| Crystal | System | Theory | Remark | Unit-cell parameter a [Å] | Lattice constant b [Å] | c lattice parameter [Å] |
|---|---|---|---|---|---|---|
| Pca2₁ HfO$_2$ with 3.12% Sn on the cation sites | fully relaxed Hf$_{31}$SnO$_{64}$ supercell, one special quasi-random structure | r2SCAN+rVV10 | not checked against measurements | 5.233 | 5.017 | 5.044 |